First-principles data

When SiCH2 (P3m1, trigonal) is calculated with DFT (r2SCAN), the formation energy per atom is -0.2 eV per atom.